First-principles data

CuPdTiHf [P4mm], (1 1 0) slab, 9.1 Å film; MGGAC; density of states within about 0.2 eV of the Fermi level: 0.695 states/eV per atom
AgPd₅ [P4/mmm]; optB88-vdW; density of states within about 0.2 eV of the Fermi level: 1.694 states/eV per atom
Al₃Au₃La, film, in (100) orientation,, about 9 Å thick (on the ordered crystal's own axes), with Tl for the outermost Al; HSE06; density of states within about 0.2 eV of the Fermi level: 0.470 states/eV per atom
GaZn₂Ca₃ [P3̄m1], (101̄0) slab, 13.3 Å film; r2SCAN; density of states within about 0.2 eV of the Fermi level: 0.694 states/eV per atom
Rh₅Ge₃, film, in (100) orientation,, about 14 Å thick; optPBE-vdW; density of states within about 0.2 eV of the Fermi level: 0.665 states/eV per atom
CoMo₂B₂ [Immm]; r2SCAN; density of states within about 0.2 eV of the Fermi level: 0.519 states/eV per atom
Al₄NiCo₂ [R3m], (112̄0) slab, 6.8 Å film; AM05; density of states within about 0.2 eV of the Fermi level: 0.880 states/eV per atom; spin polarisation near the Fermi level: -32.82 %; largest spin moment on one atom: 1.240 μB
Cu₅Pt₇ [C2/m], (0 1 0) slab, 12.1 Å film; r2SCAN; density of states within about 0.2 eV of the Fermi level: 1.036 states/eV per atom
GaNiPtSc [P6̄m2]; HSE06; density of states within about 0.2 eV of the Fermi level: 0.528 states/eV per atom
Gd₂B₃C₂ [Cmmm]; r2SCAN+SOC; density of states within about 0.2 eV of the Fermi level: 0.261 states/eV per atom; largest spin moment on one atom: 6.795 μB; largest orbital moment on one atom, in size: 0.008 μB
VScB₄ [P6/mmm], (112̄0) slab, 4.5 Å film; r2SCAN; density of states within about 0.2 eV of the Fermi level: 0.614 states/eV per atom
Hf3ZrCN2 [R3m], (11-20) surface, 4.8 Å film; LDA; density of states within about 0.2 eV of the Fermi level: 0.622 states/eV per atom
Cu₂NpGe₂ [I4/mmm], (1 0 0) slab, 4.0 Å film; r2SCAN; density of states within about 0.2 eV of the Fermi level: 0.399 states/eV per atom; spin polarisation near the Fermi level: 28.52 %; largest spin moment on one atom: 3.785 μB
Ru₆Nb₂TaTi₃ [P3̄m1], (101̄0) slab, 11.4 Å film; r2SCAN; density of states within about 0.2 eV of the Fermi level: 0.691 states/eV per atom
Al₂Zn₂Sr, film, in (100) orientation,, about 8 Å thick (on the ordered crystal's own axes); OFR2 (remark: doubtful); density of states within about 0.2 eV of the Fermi level: 0.470 states/eV per atom
Mo₃V [Fm3̄m], (1 1 0) slab, 6.5 Å film; HSE06 (remark: doubtful); density of states within about 0.2 eV of the Fermi level: 0.839 states/eV per atom
AgPd₄Ca₅ [P4/mmm], (1 1 0) slab, 9.9 Å film; PBEsol; density of states within about 0.2 eV of the Fermi level: 0.363 states/eV per atom
MoNb₂Zr [P4/mmm], (1 1 0) slab, 4.6 Å film; r2SCAN+SOC; density of states within about 0.2 eV of the Fermi level: 1.311 states/eV per atom
Al₂CuPt₂Ti [P2/m], (1 1 0) slab, 11.3 Å film; r2SCAN; density of states within about 0.2 eV of the Fermi level: 0.429 states/eV per atom
Zn₄Pt₅Fe [P4/mmm], (1 1 0) slab, 6.0 Å film; r2SCAN+rVV10 (remark: doubtful); density of states within about 0.2 eV of the Fermi level: 0.344 states/eV per atom; spin polarisation near the Fermi level: -41.70 %
Sc₅GeS₅ [C2/m], (0 1 0) slab, 7.8 Å film; HISS; density of states within about 0.2 eV of the Fermi level: 0.264 states/eV per atom
Al₄PtGe, film, in (101) orientation,, about 14 Å thick (on the ordered crystal's own axes), with In for the outermost Al; r2SCAN; density of states within about 0.2 eV of the Fermi level: 0.316 states/eV per atom
YCuPb, (10-10) film, about 8 Å thick, with Au for the outermost Cu; PBEsol (remark: doubtful); density of states within about 0.2 eV of the Fermi level: 0.598 states/eV per atom
ZnRu₄Hf₅ [P4/mmm], (1 0 1) slab, 12.6 Å film; HSEsol (remark: doubtful); density of states within about 0.2 eV of the Fermi level: 0.312 states/eV per atom
HgSnBi2 [R-3m]; PBEsol; density of states within about 0.2 eV of the Fermi level: 0.542 states/eV per atom; mean Fermi velocity: 10.81 10⁵ m/s; shear modulus (Hill average): 16.03 GPa; Young's modulus (Hill average): 43.81 GPa; elastic constant C11: 76.58 GPa; elastic constant C12: 38.51 GPa
Ti3MoIr [Cmcm]; PBEsol; density of states within about 0.2 eV of the Fermi level: 1.001 states/eV per atom; shear modulus (Hill average): 80.48 GPa; Young's modulus (Hill average): 210.9 GPa; Poisson's ratio (Hill average): 0.310; longitudinal speed of sound in a polycrystal: 5.541 km/s; transverse speed of sound in a polycrystal: 2.907 km/s
Pt5Zn2Al [Pbam], (100) surface, 13.5 Å film; HISS; density of states within about 0.2 eV of the Fermi level: 0.293 states/eV per atom
Ag4Al5 [P-1], (010) surface, 8.5 Å film; HSE06; density of states within about 0.2 eV of the Fermi level: 0.223 states/eV per atom
Ag8Cu, (100) film, about 9 Å thick ({731} on the underlying cubic axes), with Pd for the outermost Ag; WC; density of states within about 0.2 eV of the Fermi level: 0.331 states/eV per atom
RhFeBaAs₂ [I4̄m2], (1 0 0) slab, 6.0 Å film; HSE12; density of states within about 0.2 eV of the Fermi level: 0.162 states/eV per atom; spin polarisation near the Fermi level: 39.07 %; largest spin moment on one atom: 3.177 μB
In₂Se (indium(I) selenide) [P6₃/mmc], (0001) slab, 22.5 Å film; HSEsol+SOC; density of states within about 0.2 eV of the Fermi level: 0.218 states/eV per atom
Ga₆PdRu₅ [Immm], (0 0 1) slab, 6.4 Å film; PBEsol (remark: doubtful); density of states within about 0.2 eV of the Fermi level: 1.076 states/eV per atom